Calculated properties

r²SCAN+U predicts that RaCr(AsO4)2 [C2/m] has a total magnetic moment per atom of 0.00 μB per atom.
r²SCAN+U+rVV10 predicts that MgCo5MnO12 [P1] has a total magnetic moment per atom of 0.00 μB per atom.
r²SCAN+U gives orthorhombic zinc iron gallium oxide ZnFeGaO4 [Imma, #74] a total magnetic moment per atom of 0.00 μB per atom.
DFT-r2SCAN gives orthorhombic La-Co compound La2Co3 [Fdd2, #43] a total magnetic moment per atom of 0.61 μB per atom.
r²SCAN+U predicts that rhombohedral cadmium neptunium oxide Cd3NpO6 [R-3, #148] has a total magnetic moment per atom of 0.00 μB per atom.
DFT-r2SCAN gives CeOsGe3 [I4mm] a total magnetic moment per atom of 0.00 μB per atom.
r²SCAN+rVV10 predicts that monoclinic lead americium iodide PbAmI4 [C2/m, #12] has a total magnetic moment per atom of 0.00 μB per atom.
DFT-r2SCAN gives trigonal CrRbTeO6 [P312, #149] a total magnetic moment per atom of 0.00 μB per atom.